DFT results

Within r2SCAN+rVV10, a-In2O3–MgO–WO3 (52.7 mol% In2O3, 24.4 mol% MgO, 22.9 mol% WO3) (remark: a learned potential made the glass) is found to have a mass density (ρ) of 6.647 g/cm³, a Young's modulus of 103 GPa, an average cation CN of 5.55, a mean bond length ⟨d⟩ of 2.101 angstrom and a formation energy relative to the pure elements of -2.03 eV atom⁻¹.
amorphous Sn61Zn39 oxide was studied in r2SCAN with HSE06's shift (remark: a learned potential made the glass), where its index of refraction at 633 nm equals 2.083.